At the PET-OMat-S (machine-learned potential) level, MnCoNi2 [Pmm2] (remark: without LO-TO splitting) shows a highest phonon wavenumber at q = 0 (without LO–TO splitting) of 284 cm^-1.